{"formula": "TaTi₃C₂V₂", "sg": "Pmm2", "xc": "PET-OMat-S (machine-learned potential)", "lowest zone-center optical phonon frequency (negative if imaginary) [cm-1]": -74.01}
{"formula": "LiMgSc₈Au₂Zn₄", "sg": "P2/m", "xc": "PET-OMat-S (machine-learned potential)", "lowest zone-center optical phonon frequency (negative if imaginary) [cm-1]": 35.64}
{"formula": "potassium tantalum niobium oxide (K₂TaNbO₆)", "sg": "Cm", "xc": "r2SCAN meta-GGA", "lowest zone-center optical phonon frequency (negative if imaginary) [cm-1]": 83.68, "one-third of the trace of the high-frequency dielectric tensor": 4.887, "isotropically averaged refractive index n(λ → ∞)": 2.211, "experimental value": "KTa0.5Nb0.5O3 (alloy): refractive index 2.275 (film, at 488 nm)"}
{"formula": "Ba₂GeTe₃", "sg": "P3̄m1", "xc": "GGA-PBEsol", "lowest zone-center optical phonon frequency (negative if imaginary) [cm-1]": 26.40}